Task: estimate the Slack's formula on r²SCAN's elastic constants result for CsPaSe3 (Pm-3m, No. 221).
Answer: phonon thermal conductivity at T = 300 K (Slack model) 5.7 W/m·K

Q: What does r²SCAN+U give for CsVF3 (P63mc, No. 186)?
A: The magnetic moment is 0.00 μB per atom.

Task: estimate the r2SCAN result for CaAs (P63/mmc) (no spin).
Answer: ρ_calc 3.63 g/cm3 and atomisation energy per atom 3.76 eV/atom

Q: What does r²SCAN+rVV10 give for As2Se2S (C2/m)?
A: The average volume per atom is 23.7 Å^3/atom.